Compound, Symmetry, Case, Theory, Result, observed
Y, "Fm-3m, No. 225", at 6 GPa, SCAN, calculated band gap 0.0 eV, "Y (phase not stated) at ambient pressure: band gap 0 eV (metallic, no gap)"
Na4Pd3AuPb4, "C222, No. 21", -, DFT-PBEsol, ΔHf -0.3 eV atom⁻¹, -
Ge4SSe3, "Pm, No. 6", -, GLLB-SC, calculated Eg (direct) 1.645 eV, -
PtPdFe2, C2/m, -, MACE-MPA-0 (machine-learned potential), lowest ω_opt(Γ) (< 0 if imaginary) 99.86 cm⁻¹, -
In6S2Se3Te4, "Cm, No. 8", -, PET-OMat-S+D3(BJ) (machine-learned potential), bulk modulus B0 32 GPa, -
GaAl2As3, "Imm2, No. 44", at 1.5 GPa, DFT-PBEsol, unit cell dimension a 3.989 Å; lattice parameter b 11.96 Å; unit cell dimension c 5.634 Å; ρ_calc 4.305 g/cm^3; avg. NN distance rNN 2.440 Å; shortest As–neighbor distance in the first coordination shell 2.438 Å, -
CsKPdBr4, "Pmmm, No. 47", -, DFT (LDA), ΔHf -1.5 eV atom⁻¹, -
SnGeSi2O8, "P3, No. 143", at 2 GPa, rigid-ion Morse (force field), average volume per atom 19 A^3/atom, -
La2YScO6, "Pm, No. 6", -, HSE03, calculated band gap 4.6 eV, -
PbAl2ZrO6, "R32, No. 155", at 4.5 GPa, DFT-PBEsol, calculated Eg (direct) 2.729 eV, -
rocksalt HfN, -, -, DFT (LDA), mean density of states in a window of roughly ±0.2 eV centred on EF 0.291 states/eV per atom; ⟨vF⟩ 11.29 10⁵ m/s, -
ZrTi2N3, P-3m1, at 5 GPa, DFT (LDA), mean density of states in a window of roughly ±0.2 eV centred on EF 0.337 states/eV per atom, -
RhCo, "P-6m2, No. 187", +1% biaxial strain parallel to (0001), PET-OMat-S (machine-learned potential), strain energy per atom 2.683 meV atom⁻¹; ⟨σ∥⟩ (tension positive) 3.287 GPa, -
TiV3O8, Immm, -, DFT-PBE, ΔHf -2.5 eV atom⁻¹, -
Al5P2As3, "R3m, No. 160", -, DFT (r2SCAN), ΔHf -0.7 eV atom⁻¹, -
NbW2MoSi8, "P2/m, No. 10", +1.5% biaxial strain parallel to (010), DFT (LDA), distance from molybdenum to the furthest atom in its first coordination sphere 2.667 Å; relative change in the (010) interplanar spacing -1.127 %, -